TiSi2/Ge(110) contact / DFT-r2SCAN / interface energy per unit area: 1.07 J/m2
K/Ge(110) contact / DFT-r2SCAN / interface energy per unit area: 0.168 J/m2